DFT results

Within rev-vdW-DF2, MoH2(EtCp)2 adsorbed on Mo(110) (remark: this method missed its lab check on binding energies) is found to have an adsorption Gibbs free energy ΔG_ads(T, p) at T = 200 °C and p = 10 Pa, harmonic approximation of -3.52 eV, an adsorption Gibbs free energy ΔG_ads(T, p) at T = 300 °C and p = 10 Pa, harmonic approximation of -3.23 eV and an adsorption Gibbs free energy ΔG_ads(T, p) at T = 400 °C and p = 10 Pa, harmonic approximation of -2.94 eV.
adsorbed CH3CCH on the Ru/Si-terminated (110) surface of CsCl-type RuSi was studied in rev-vdW-DF2 (remark: this method missed its lab check on binding energies), where its adsorption Gibbs free energy ΔG_ads(T, p) at T = 200 °C and p = 10 Pa, harmonic approximation equals -0.45 eV, its adsorption Gibbs free energy ΔG_ads(T, p) at T = 300 °C and p = 10 Pa, harmonic approximation equals -0.18 eV and its adsorption Gibbs free energy ΔG_ads(T, p) at T = 400 °C and p = 10 Pa, harmonic approximation equals 0.09 eV.
adsorbed CF4 on Ru(0001) was studied in r²SCAN+rVV10//rev-vdW-DF2 (remark: the same calculation in rev-vdW-DF2 missed its lab check on binding energies), where its adsorption Gibbs free energy ΔG_ads(T, p) at T = 200 °C and p = 10 Pa, harmonic approximation equals 0.82 eV, its adsorption Gibbs free energy ΔG_ads(T, p) at T = 300 °C and p = 10 Pa, harmonic approximation equals 1.02 eV and its adsorption Gibbs free energy ΔG_ads(T, p) at T = 400 °C and p = 10 Pa, harmonic approximation equals 1.22 eV.
Within r²SCAN+rVV10//rev-vdW-DF2, Al(CH3CH(CH2)CH3)2Cl adsorbed on Al-terminated θ-CuAl2(001) (remark: the same calculation in rev-vdW-DF2 missed its lab check on binding energies) is found to have an adsorption Gibbs free energy ΔG_ads(T, p) at T = 200 °C and p = 10 Pa, harmonic approximation of -0.25 eV, an adsorption Gibbs free energy ΔG_ads(T, p) at T = 300 °C and p = 10 Pa, harmonic approximation of 0.04 eV and an adsorption Gibbs free energy ΔG_ads(T, p) at T = 400 °C and p = 10 Pa, harmonic approximation of 0.32 eV.